Simulation summary

DFT (r2SCAN) gives an ordered alloy with Ge on 1 of 2 Si sites in Si [Fd-3m] (neutral SiGe cell of symmetry F-43m, in tension along [111], other stresses relaxed) a min. Si-Ge distance at max. stress (neighbors defined at zero strain) of 2.43 Å and a max. Si-Ge interatomic distance at max. stress (zero-strain neighbor list) of 2.80 Å.